## CoO(OH) (cobalt(III) oxyhydroxide) (R3m)
r2SCAN meta-GGA results
net magnetization: 0.0 μB per atom

## ScNb4MoB12 (P6/mmm)
r2SCAN meta-GGA results
net magnetization: 0.0 μB per atom